Computed values

ωB97M(2)//PBE0-D3(BJ) gives the gas-phase reaction AsF3 + H2O → AsF2(OH) + HF (remark: not checked against measurements) a molar enthalpy of reaction, Δ_rH_m, at 298 K of 17.0 kJ mol⁻¹.

CCSD(T)//PBE0-D3(BJ) gives the gas-phase reaction InMe2(NiPr2) → InMe2(NHiPr) + propene (remark: not checked against measurements) a molar enthalpy of reaction, Δ_rH_m, at 298 K of 66.2 kJ mol⁻¹.

r²SCAN-D4//PBE0-D3(BJ) gives the gas-phase reaction W(NtBu)2(NMe2)2 + NH3 → W(NtBu)2(NH2)(NMe2) + HNMe2 (remark: not checked against measurements) a molar enthalpy of reaction, Δ_rH_m, at 298 K of 13.6 kJ mol⁻¹.

r²SCAN-D4//PBE0-D3(BJ) gives the gas-phase reaction Pt(acac)2 + H2O → Pt(OH)(acac) + Hacac (acac: acetylacetonato) (remark: not checked against measurements) a molar enthalpy of reaction, Δ_rH_m, at 298 K of 199.3 kJ mol⁻¹.

ωB97M(2)//PBE0-D3(BJ) predicts that the gas-phase reaction SiI3OCH(CH3)2 → SiI2OCH(CH3)2 + I (remark: not checked against measurements) has a 298 K enthalpy of reaction of 297.5 kJ mol⁻¹.

PBE0-D3(BJ)//ωB97X-D3(BJ) predicts that the vapor-phase ligand metathesis of In(CH₃)₃ with SiCl₄ giving In(CH₃)₂Cl and SiCl₃CH₃ (remark: not checked against measurements) has a H(products) − H(reactants) at 298 K of -96.5 kJ mol⁻¹.

PBE0-D3(BJ) predicts that the gas-phase reaction InCl2(OEt) → InCl2(OH) + C2H4 (remark: not checked against measurements) has a molar enthalpy of reaction, Δ_rH_m, at 298 K of 66.9 kJ mol⁻¹ and a ΔS_rxn at 298 K and 1 bar of 157 J/(mol K).

RPBE//PBE0-D3(BJ) predicts that the gas-phase reaction AlH(CH3)Cl → Al(CH3) + HCl (remark: the same calculation in ωB97M-V missed its lab check) has a 298 K enthalpy of reaction of 248.6 kJ mol⁻¹.